Computed values

formula, symmetry, functional, result
cubic Y12Co6Te(211), Im-3, r²SCAN, surface energy 1.11 J/m^2
wurtzite InN(21-30), -, r²SCAN, surface energy 1.53 J/m^2
tetragonal Ta4BeGa, P4/mcc, r²SCAN, V/N 15.7 Å³ per atom
Ti3Mn2Hg, P4/mmm, r²SCAN, total magnetic moment per atom 0.00 Bohr magnetons per atom
Mn2GaSi, I4mm, r²SCAN, total magnetic moment per atom 0.12 Bohr magnetons per atom
orthorhombic LaCo2H6(111), Cmmm, r²SCAN, surface energy 0.86 J/m^2
monoclinic ZrTiSe4, P2/m, r2SCAN+rVV10, crystallographic density Dx 5.28 g/cm^3; energy above the convex hull of competing phases 20 meV per atom; cohesive energy (E_coh) 5.03 eV per atom; DOS(EF) 0.03 per eV per atom
tetragonal Ba4OF6, P4_2/nmc, diffusion Monte Carlo on cohesion (with LDA's fixed nodes), DMC cohesive energy 5.28 eV per atom